{"formula": "gaseous SnFCl2", "case": "name: dichlorofluorotin", "xc": "binary-encounter-Bethe (BEB) theory on G0W0 levels//ωB97X-D3(BJ)", "remark": "not checked against measurements", "total electron-impact ionization cross section at 100 eV [Å²]": 10.8, "total electron-impact ionization cross section at 200 eV [Å²]": 8.56, "total electron-impact ionization cross section at 500 eV [Å²]": 5.01, "total electron-impact ionization cross section at 1000 eV [Å²]": 3.03}
{"formula": "gaseous AlH2F", "case": "name: fluorodihydridoaluminium", "xc": "binary-encounter-Bethe (BEB) theory on G0W0 levels//ωB97X-D3(BJ)", "remark": "not checked against measurements", "total electron-impact ionization cross section at 100 eV [Å²]": 4.56, "total electron-impact ionization cross section at 200 eV [Å²]": 3.71, "total electron-impact ionization cross section at 500 eV [Å²]": 2.24, "total electron-impact ionization cross section at 1000 eV [Å²]": 1.37}
{"formula": "gaseous LaCl3(thf)", "case": "name: trichloro(tetrahydrofuran)lanthanum", "xc": "binary-encounter-Bethe (BEB) theory on G0W0 levels//ωB97X-D3(BJ)", "remark": "not checked against measurements", "total electron-impact ionization cross section at 100 eV [Å²]": 26.9, "total electron-impact ionization cross section at 200 eV [Å²]": 21.0, "total electron-impact ionization cross section at 500 eV [Å²]": 12.2, "total electron-impact ionization cross section at 1000 eV [Å²]": 7.33}
{"formula": "gaseous WCl5(OtBu)", "case": "name: (tert-butoxo)pentachlorotungsten", "xc": "binary-encounter-Bethe (BEB) theory on Hartree-Fock orbitals with an ωB97M-V threshold", "remark": "not checked against measurements", "total electron-impact ionization cross section at 100 eV [Å²]": 29.4, "total electron-impact ionization cross section at 200 eV [Å²]": 23.4, "total electron-impact ionization cross section at 500 eV [Å²]": 13.7, "total electron-impact ionization cross section at 1000 eV [Å²]": 8.29}
{"formula": "gaseous SiF3", "case": "name: silicon trifluoride", "xc": "binary-encounter-Bethe (BEB) theory on G0W0 levels//ωB97X-D3(BJ)", "remark": "not checked against measurements", "total electron-impact ionization cross section at 100 eV [Å²]": 5.80, "total electron-impact ionization cross section at 200 eV [Å²]": 5.26, "total electron-impact ionization cross section at 500 eV [Å²]": 3.46, "total electron-impact ionization cross section at 1000 eV [Å²]": 2.19}
{"formula": "gaseous NbCl5(OH2)", "case": "name: aquapentachloroniobium", "xc": "binary-encounter-Bethe (BEB) theory on G0W0 levels//ωB97X-D3(BJ)", "remark": "not checked against measurements", "total electron-impact ionization cross section at 100 eV [Å²]": 23.4, "total electron-impact ionization cross section at 200 eV [Å²]": 18.2, "total electron-impact ionization cross section at 500 eV [Å²]": 10.5, "total electron-impact ionization cross section at 1000 eV [Å²]": 6.34}
{"formula": "gaseous BH2(SiH3)", "case": "name: (silyl)borane", "xc": "binary-encounter-Bethe (BEB) theory on G0W0 levels//ωB97X-D3(BJ)", "remark": "not checked against measurements", "total electron-impact ionization cross section at 100 eV [Å²]": 7.02, "total electron-impact ionization cross section at 200 eV [Å²]": 5.19, "total electron-impact ionization cross section at 500 eV [Å²]": 2.88, "total electron-impact ionization cross section at 1000 eV [Å²]": 1.71}
{"formula": "gaseous MoCl5(NH2)", "case": "name: amidopentachloromolybdenum", "xc": "binary-encounter-Bethe (BEB) theory on G0W0 levels//ωB97X-D3(BJ)", "remark": "not checked against measurements", "total electron-impact ionization cross section at 100 eV [Å²]": 24.3, "total electron-impact ionization cross section at 200 eV [Å²]": 18.9, "total electron-impact ionization cross section at 500 eV [Å²]": 10.9, "total electron-impact ionization cross section at 1000 eV [Å²]": 6.53}
{"formula": "gaseous PCl2Br", "case": "name: bromodichlorophosphine", "xc": "binary-encounter-Bethe (BEB) theory on G0W0 levels//ωB97X-D3(BJ)", "remark": "not checked against measurements", "total electron-impact ionization cross section at 100 eV [Å²]": 13.5, "total electron-impact ionization cross section at 200 eV [Å²]": 10.2, "total electron-impact ionization cross section at 500 eV [Å²]": 5.72, "total electron-impact ionization cross section at 1000 eV [Å²]": 3.40}
{"formula": "gaseous GeMe2F2", "case": "name: difluorodimethylgermane", "xc": "binary-encounter-Bethe (BEB) theory on G0W0 levels//ωB97X-D3(BJ)", "remark": "not checked against measurements", "total electron-impact ionization cross section at 100 eV [Å²]": 10.9, "total electron-impact ionization cross section at 200 eV [Å²]": 9.17, "total electron-impact ionization cross section at 500 eV [Å²]": 5.63, "total electron-impact ionization cross section at 1000 eV [Å²]": 3.47}
{"formula": "gaseous ZnEt(NCO)", "case": "name: ethyl(isocyanato)zinc", "xc": "binary-encounter-Bethe (BEB) theory on G0W0 levels//ωB97X-D3(BJ)", "remark": "not checked against measurements", "total electron-impact ionization cross section at 100 eV [Å²]": 13.3, "total electron-impact ionization cross section at 200 eV [Å²]": 11.3, "total electron-impact ionization cross section at 500 eV [Å²]": 7.19, "total electron-impact ionization cross section at 1000 eV [Å²]": 4.55}
{"formula": "gaseous AsOF", "case": "name: fluorooxoarsenic", "xc": "binary-encounter-Bethe (BEB) theory on G0W0 levels//ωB97X-D3(BJ)", "remark": "not checked against measurements", "total electron-impact ionization cross section at 100 eV [Å²]": 5.90, "total electron-impact ionization cross section at 200 eV [Å²]": 5.04, "total electron-impact ionization cross section at 500 eV [Å²]": 3.14, "total electron-impact ionization cross section at 1000 eV [Å²]": 1.95}
{"formula": "gaseous CoCl2(OMe2)", "case": "name: dichloro(dimethyl ether)cobalt", "xc": "binary-encounter-Bethe (BEB) theory on G0W0 levels//ωB97X-D3(BJ)", "remark": "not checked against measurements", "total electron-impact ionization cross section at 100 eV [Å²]": 17.0, "total electron-impact ionization cross section at 200 eV [Å²]": 14.2, "total electron-impact ionization cross section at 500 eV [Å²]": 8.78, "total electron-impact ionization cross section at 1000 eV [Å²]": 5.45}
{"formula": "gaseous GaO(OH)", "case": "name: hydroxooxogallium", "xc": "binary-encounter-Bethe (BEB) theory on G0W0 levels//ωB97X-D3(BJ)", "remark": "not checked against measurements", "total electron-impact ionization cross section at 100 eV [Å²]": 6.83, "total electron-impact ionization cross section at 200 eV [Å²]": 5.97, "total electron-impact ionization cross section at 500 eV [Å²]": 3.92, "total electron-impact ionization cross section at 1000 eV [Å²]": 2.52}
{"formula": "gaseous GaMe2F", "case": "name: fluorodimethylgallium", "xc": "binary-encounter-Bethe (BEB) theory on G0W0 levels//ωB97X-D3(BJ)", "remark": "not checked against measurements", "total electron-impact ionization cross section at 100 eV [Å²]": 10.3, "total electron-impact ionization cross section at 200 eV [Å²]": 8.66, "total electron-impact ionization cross section at 500 eV [Å²]": 5.47, "total electron-impact ionization cross section at 1000 eV [Å²]": 3.46}
{"formula": "gaseous MoCl5(NCO)", "case": "name: pentachloro(isocyanato)molybdenum", "xc": "binary-encounter-Bethe (BEB) theory on G0W0 levels//ωB97X-D3(BJ)", "remark": "not checked against measurements", "total electron-impact ionization cross section at 100 eV [Å²]": 25.8, "total electron-impact ionization cross section at 200 eV [Å²]": 20.3, "total electron-impact ionization cross section at 500 eV [Å²]": 11.9, "total electron-impact ionization cross section at 1000 eV [Å²]": 7.17}